Zn₄SeS₃ in P4̄3m, Zr on the Zn site, ordered alloy by r2SCAN with HSE06 band edges -> ZPL energy for hole capture by the +1 charge state 1.63 eV, lattice reorganization energy λ (h⁺ capture, initial q = +1) 0.38 eV, avg. phonon energy (h⁺ capture at q = +1) 34 meV, lower bound on the Huang–Rhys factor S for hole capture in charge state +1 11.3, ΔEb (classical, nonradiative hole capture, q = +1) 1.03 eV, spectral width of the emission at room temperature (h⁺ capture, initial q = +1) 0.35 eV
Al8SbAs7 in F-43m, interstitial C, an ordered alloy by DD-RSH-CAM (remark: a lower state may be missing; this method missed its lab check on levels) -> zero-phonon line for electron capture in charge state +1 1.39 eV, relaxation energy for electron capture in charge state +1 0.40 eV, average vibrational quantum for electron capture by a centre of charge +1 28 meV, lower-bound Huang-Rhys factor for capture of an electron by the defect with charge +1 14.2, configuration-coordinate crossing-point barrier for electron capture by the +1 charge state 0.63 eV, PL band maximum ħω_max for radiative capture of a CBM electron in charge state +1 1.00 eV
InAlP2 in P-4m2, Pd on In's site by HSE -> zero-phonon line for electron capture in charge state 0 1.39 eV, relaxation energy for electron capture in charge state 0 0.19 eV, average vibrational quantum for electron capture by a centre of charge 0 36 meV, lower-bound Huang-Rhys factor for capture of an electron by the defect with charge 0 5.3, configuration-coordinate crossing-point barrier for electron capture by the 0 charge state 1.92 eV, PL band maximum ħω_max for radiative capture of a CBM electron in charge state 0 1.20 eV
Al7BN8 in Cm, Pb on Al's site, an ordered alloy, on the 4b site with 4 N neighbours at a mean 1.90 Å by HSE (remark: this method missed its lab check on levels) -> ZPL energy for hole capture by the 0 charge state 3.19 eV, lattice reorganization energy λ (h⁺ capture, initial q = 0) 0.91 eV, avg. phonon energy (h⁺ capture at q = 0) 73 meV, lower bound on the Huang–Rhys factor S for hole capture in charge state 0 12.5, ΔEb (classical, nonradiative hole capture, q = 0) 1.43 eV, peak photon energy emitted if hole capture by the 0 charge state is radiative 2.28 eV